First-principles data

Cr1 P2 S6 (R3), absolute temperature 600 K by r²SCAN+rVV10 -> frequency below which phonons contribute 50% of κL 56 cm⁻¹, frequency below which phonons contribute 90% of κL 118 cm⁻¹